First-principles data

When the N(O) defect (site 2 of 3) in GeSi₂O₆ (space group C2) (doped with 16.7% nitrogen) is calculated with PBEsol, the total spin magnetic moment of the cell is 1 μB.
We ran PBEsol on a neutral Cl vacancy in LaTeCl (space group Pnma) (24-atom cell) (remark: doubtful) and found that its total spin magnetic moment of the cell is 0.135 μB and its maximum local spin moment is 0.010 μB.
When the neutral I(Hg) defect in HgMgI₄ (space group P2₁/m) (24-atom host supercell) is calculated with PBE+D3(BJ) (remark: doubtful), the total spin magnetic moment of the cell is 1 μB.
When the neutral V(Sn) defect in SnCdO₃ (space group C2/m) (30-atom host supercell) is calculated with PBE, the total spin magnetic moment of the cell is 4 μB and the maximum local spin moment is 0.581 μB.
When the neutral Oᵢ defect in Fe₄InAgO₈ (space group I-4m2) (28-atom host supercell) is calculated with PBEsol (remark: doubtful), the total spin magnetic moment of the cell is 0.398 μB and the maximum local spin moment is 3.745 μB.
When a neutral P vacancy in zinc-blende InP (space group F-43m) (32-atom cell) is calculated with PBE+D3 (remark: doubtful), the total spin magnetic moment of the cell is 0.322 μB and the maximum local spin moment is 0.044 μB.
When the Te(Br) defect in cubic SnRb₂Br₆ (doped with 16.7% tellurium) is calculated with PBE+D3(BJ) (remark: doubtful: the moment doesn't fit the electron count, so bands are partly filled on this k-mesh), the total spin magnetic moment of the cell is 0.844 μB and the maximum local spin moment is 0.351 μB.
When the Y(Zr) defect (site 1 of 2) in Zr₂GeSiO₈ (space group I-4) (1-in-4 replacement) is calculated with PBE, the total spin magnetic moment of the cell is 0.999 μB and the maximum local spin moment is 0.074 μB.
We ran PBE on N substituting for C (next to 1 Si) in PbSiC2 (space group P3m1) (25% N) (remark: doubtful) and found that its total spin magnetic moment of the cell is 0.180 μB and its maximum local spin moment is 0.041 μB.
When the N(O) defect (site 4 of 4) in ScYSi₂O₇ (space group C2) (doped with 4.76% nitrogen) is calculated with PBEsol, the total spin magnetic moment of the cell is 1 μB.
We ran PBEsol on a neutral Ga interstitial in GaAlN2 (space group Cm) (48-atom cell) and found that its total spin magnetic moment of the cell is 1 μB and its maximum local spin moment is 0.210 μB.
We ran r2SCAN on the Ge(Bi) defect in BiPO₅ (space group Cc) (1-in-6 replacement) and found that its total spin magnetic moment of the cell is 1 μB and its maximum local spin moment is 0.124 μB.
When Bi substituting for Ni in cubic perovskite KNiF3 (space group Pm-3m) (1 in 6) is calculated with PBEsol (remark: doubtful: the moment doesn't fit the electron count, so bands are partly filled on this k-mesh), the total spin magnetic moment of the cell is 1.417 μB and the maximum local spin moment is 1.484 μB.
We ran PBE on the Sn(In) defect in FeMnIn₂O₆ (space group P-6m2) (1-in-6 replacement) (remark: not the ground state) and found that its total spin magnetic moment of the cell is 25.32 μB and its maximum local spin moment is 3.558 μB.
When the Cd(Ga) defect in GaSb (doped with 25% cadmium) is calculated with r2SCAN (remark: doubtful), the total spin magnetic moment of the cell is 0.432 μB and the maximum local spin moment is 0.047 μB.
When a neutral Ca vacancy in Ca2Pt3O8 (space group R-3m) (26-atom cell) is calculated with LDA (remark: doubtful: the moment doesn't fit the electron count, so bands are partly filled on this k-mesh), the total spin magnetic moment of the cell is 1.112 μB and the maximum local spin moment is 0.133 μB.
We ran PBE+D3(BJ) on the S(I) defect (next to 2 Cd) in HgCdI₄ (space group P-4m2) (1-in-16 replacement) (remark: doubtful: the moment doesn't fit the electron count, so bands are partly filled on this k-mesh) and found that its total spin magnetic moment of the cell is 0.735 μB and its maximum local spin moment is 0.274 μB.
When the neutral V(In) defect (site 2 of 3) in AlGaIn₃N₅ (space group R3m) (30-atom host supercell) is calculated with PBEsol+D3(BJ) (remark: doubtful: the moment doesn't fit the electron count, so bands are partly filled on this k-mesh), the total spin magnetic moment of the cell is 2.859 μB and the maximum local spin moment is 0.257 μB.
We ran PBE on the neutral V(Pb) defect in altaite (PbTe) (32-atom host supercell) (remark: doubtful) and found that its total spin magnetic moment of the cell is 0.336 μB and its maximum local spin moment is 0.052 μB.
When the Se(Cl) defect (site 2 of 3) in AgLi₅Cl₆ (space group P-3m1) (1-in-24 replacement) is calculated with WC, the total spin magnetic moment of the cell is 1 μB and the maximum local spin moment is 0.294 μB.
When the In(Si) defect (site 8 of 12) in GeSi₃ (space group P3m1) (1-in-48 replacement) is calculated with PBE (remark: doubtful), the total spin magnetic moment of the cell is 0.461 μB and the maximum local spin moment is 0.095 μB.
When the Si(In) defect in a sheet of InSe (1-in-18 replacement) is calculated with HSE06 (remark: doubtful), the total spin magnetic moment of the cell is 1 μB.
When the Ni(Li) defect (4-fold site) in Li₄NI (space group R-3m) (doped with 25% nickel) is calculated with PBE, the total spin magnetic moment of the cell is 1 μB and the maximum local spin moment is 0.732 μB.
We ran WC on Sr substituting for Ac in AcCl3 (space group P63/m) (25% Sr) (remark: doubtful: the moment doesn't fit the electron count, so bands are partly filled on this k-mesh) and found that its total spin magnetic moment of the cell is 0.703 μB and its maximum local spin moment is 0.077 μB.